DFT results

La3Au2As4, (010) slab, approximately 8 Å thick, indexed in the ordered unit cell, with P on the outermost As sites by HSE12+SOC -> calculated energy band gap 0.00 eV
Sr3P2 [#164], (10-10)-oriented surface, film thickness 17.6 Å by HISS+SOC -> calculated energy band gap 0.67 eV
Sc2AsTe [P63/mmc], (11-20) surface, 7.8 Å film by PET-MAD-S 1.6 (machine-learned potential) -> surface energy 1.08 J/m²
ScNiGa4 [P21/m], Pb substituting for Ga (2-fold site), 1 in 16 by r²SCAN+rVV10+SOC -> density of states within about 0.4 eV of the Fermi energy 0.290 states/eV per atom